| formula | case | method | remark | result |
|---|---|---|---|---|
| Si(111), with one Cl on each top Si atom | F atom (bonded to Si of the surface; F-surface Si 1.64 Å) of reacted F2 (split into 2 × F (on Si)), coverage 0.87 per nm² | r2SCAN ΔSCF on r2SCAN+rVV10 geometries | other products may be lower | EB(F 1s) (adsorbate-free surface E_vac = 0, calibrated to one experimental line) 691.59 eV |
| W atom inserted into amorphous Ni₅₅W₄₅ | starting positions at the largest voids, after relaxation, mean over sites | RPBE on r2SCAN geometries | not checked against measurements; a learned potential made the glass | solution energy referenced to bulk W 1.11 eV; solution energy at the saddle point of the lowest-barrier hop, relative to bulk W 2.90 eV |
| AlP (F-43m) at a substitutional Mg doping level of 7.6×10²⁰ cm⁻³ (Al-site dopant fraction x = 3.12%) | periodic charge-neutral doping, pristine r2SCAN lattice constants, SOC not included | HSE06 on r2SCAN geometries | this method missed its lab check | theoretical bandgap shift upon doping, measured between the host-like band edges -0.057 eV |
| bare Rh(111) | band of the symmetric Rh-F stretch of F bonded to three Rh (one mode per cell) at the reacting site before the step F* + BF2* → BF3 (earlier: BF3 dissociates at its bond to F), 1.0 nm² cell | rev-vdW-DF2 | - | mean bond length ⟨r⟩ of the stretching bonds 2.234 Å |
| adsorbed CHCCCH on Ir(100) | - | detailed balance with unit sticking on optB88-vdW//rev-vdW-DF2 | the same calculation in rev-vdW-DF2 missed its lab check on binding energies | log10(kd/s⁻¹) for desorption at 200 °C -32.8; log10(kd/s⁻¹) for desorption at 300 °C -23.9; log10(kd/s⁻¹) for desorption at 400 °C -17.6 |
| hydroxylated MgO(111) with 13.1 bridging OH groups per nm² | gain peak (mostly the O-H stretch of weakly hydrogen-bonded OH bonded to three Mg) in the infrared difference spectrum (after less before, reacting groups only, field normal to the surface, 20 cm-1 line width) of the step O-H* + Hf(NMe2)4 → O-Hf(NMe2)3* + HNMe2, 0.9 nm² supercell | r2SCAN+rVV10 | such values missed their lab check in r2SCAN+rVV10; the product may have lower forms | ω_harm 3891 cm-1 |
| amorphous oxide with a metal composition of In:Ga:Zn = 1:3:6 | O atom (of a hydroxyl; neighbours Zn at 1.97 Å (which has 4 O), Zn at 2.10 Å (3 O), Zn at 2.12 Å (4 O); H at 0.973 Å; 0.97 Å from the defect) at interstitial H (charge -1; as a hydroxyl; nearest metals Zn at 2.6 Å, Zn at 2.7 Å, Zn at 2.9 Å, Ga at 3.0 Å and In at 3.2 Å) | r2SCAN meta-GGA | such values missed their lab check; a learned potential made the glass; it may ionize in a larger cell; metals trap two of the electrons, and in HSE06 such forms are almost never as stable as charge +1 | ¹⁷O quadrupole coupling constant (C_Q) -6.91 MHz; electric field gradient asymmetry parameter 0.50 |
| H/Nb(110) with 26.1 H atoms nm⁻² adsorbed on the originally clean surface | reaction H(g) → H(surface), surface unit cell of 0.92 nm² | rev-vdW-DF2//r2SCAN+rVV10 | r2SCAN+rVV10 missed its lab check | average ΔE of reaction over the coverage range from zero to the present coverage -3.10 eV |